First-principles data

crystal	space group	case	functional	remark	principal ⁶⁷Zn hyperfine value (smallest in size) [MHz]	principal ⁶⁷Zn hyperfine value (middle in size) [MHz]	principal ⁶⁷Zn hyperfine value (largest in size) [MHz]
wurtzite GaN	-	Mg_Ga-Zn_Ga associate, charge 0, spin 1, about Cs symmetry, nucleus: Zn with 4 N at 1.97 to 2.08 Å, part of the defect, 2.08 Å from the atom with the most spin	HSE	probably depends on the cell's size; the isotropic part lacks core polarization	-28.3	-34.4	-37.9
InGaZnO4	P2/m	Li on Zn's site next to Li on Zn's site, Ga and Zn ordered in rows, charge -1, spin 1/2, about Cs symmetry, nucleus: Zn with 4 O at 1.96 to 2.03 Å, 4.11 Å from the atom with the most spin, mean of 2 alike	HSE	the isotropic part lacks core polarization	-0.74	-1.20	-1.44